Simulation summary

PBE run on In4As2NSb (Pm) (remark: doubtful: the cell and its end members may not have kept one structure) finished: energy of mixing from In4As3Sb and In4N3Sb in the Pmm2 structure = 68.75 meV/atom